{"formula": "trigonal Nb3Te2Se4", "sg": "P3m1, #156", "xc": "r²SCAN+rVV10", "max. atomic-sphere spin moment m_s [μ_B]": 0.55}